Formula & Symmetry & Functional & Result \\
\hline
Mg$_2$Cd$_2$HgTe$_2$Se$_3$ & P1 & r2SCAN meta-GGA & avg. distance from Se to its 4 NNs 2.648 Å \\
Zn$_4$Se$_2$STe & Pm & DFT (PBEsol) & avg. distance from Se to its 4 NNs 2.456 Å; avg. distance from S to its 4 NNs 2.372 Å \\
AgGaSeS & I2$_1$2$_1$2$_1$ & DFT (PBEsol) & avg. distance from Se to its 4 NNs 2.512 Å \\
NaH$_3$SeO$_5$ & Cc & r2SCAN meta-GGA & avg. distance from Se to its 4 NNs 1.655 Å \\
MgCdZn$_2$Se$_2$S$_2$ & Cm & DFT (PBEsol) & avg. distance from Se to its 4 NNs 2.497 Å; avg. distance from S to its 4 NNs 2.429 Å \\
Ta$_3$Se$_4$ & C2/m & DFT (PBE) & avg. distance from Se to its 4 NNs 2.655 Å \\